W2Ru3Ir3 (P-6m2), Mo substituting for W (site 1 of 2), 1 in 6 by r2SCAN meta-GGA -> substitution energy E$_{sub}$ 0.05 eV
ScAlO3 perovskite (Pnma), S substituting for O (site 2 of 2), 1 in 24 by HSE06 hybrid DFT -> substitution energy E$_{sub}$ 5.63 eV
RhTeBr (P3m1), manganese incorporated on the rhodium sublattice ($\mathrm{Mn_{Rh}}$), sublattice concentration 1/9 by r2SCAN+rVV10 -> substitution energy E$_{sub}$ -0.35 eV
SrCa2Zn9 (C2/m), Hg substituting for Zn (site 3 of 3), 1 in 27 by r2SCAN+SOC (remark: doubtful: it includes the strain energy of another functional's geometry) -> substitution energy E$_{sub}$ -0.30 eV
Ga2Al2P3Sb (Pm), Se substituting for Sb, 1 in 4 by WC (remark: doubtful: it includes the strain energy of another functional's geometry) -> substitution energy E$_{sub}$ -0.30 eV
ilmenite-type zinc metatitanate (R$\bar{3}$), sodium incorporated on the titanium sublattice ($\mathrm{Na_{Ti}}$), sublattice concentration 1/8 by r2SCAN+D3(BJ) -> substitution energy E$_{sub}$ 10.83 eV
Mg2ZrFeRh4 (P4/mmm), Ca substituting for Mg (site 2 of 2), 1 in 8 by r2SCAN meta-GGA -> substitution energy E$_{sub}$ 1.41 eV
L12-ordered CoPt$_3$, chromium incorporated on the cobalt sublattice ($\mathrm{Cr_{Co}}$), sublattice concentration 1/8 by MACE-MPA-0 (machine-learned potential) -> substitution energy E$_{sub}$ -0.75 eV
ZrSe$_3$ (zirconium triselenide) (P2$_1$/m), iron incorporated on the zirconium sublattice ($\mathrm{Fe_{Zr}}$), sublattice concentration 1/8 by rVV10 -> substitution energy E$_{sub}$ 4.56 eV
SnGe$_5$Te$_6$ (Cm), aluminum incorporated on the germanium sublattice ($\mathrm{Al_{Ge}}$) (site 4 of 5), sublattice concentration 1/15 by HSE06 hybrid DFT (remark: doubtful: it includes the strain energy of another functional's geometry) -> substitution energy E$_{sub}$ -0.13 eV
In3GaP4 (R3m), Si substituting for P (site 4 of 8), 1 in 24 by r2SCAN meta-GGA -> substitution energy E$_{sub}$ 2.01 eV
monoclinic tungsten diphosphide, aluminum incorporated on the tungsten sublattice ($\mathrm{Al_{W}}$), sublattice concentration 1/12 by PET-OMat-S (machine-learned potential) -> substitution energy E$_{sub}$ 1.24 eV